Simulation summary

LDA gives the point defect C_O (site 5 of 5) in monoclinic Y2GeO5 in C2/c (substituted fraction x = 1/20) (remark: doubtful: it includes the strain energy of another functional's geometry) a substitutional energy of 9.2 eV.
PBEsol gives the (001) surface of Ti5Ru6Sb in Immm (19.6 Å film) a specific surface energy of 3.0 J/m².
LDA gives the tetragonal Co3PdNi2(1 1 0) surface in P4/mmm (film thickness 7.1 Å) (remark: doubtful: it includes the strain energy of another functional's geometry) a specific surface energy of 2.9 J/m².
PET-OMat-S (machine-learned potential) predicts that hexagonal ThCd2 in P6/mmm has a volume of 26 Å³ per atom.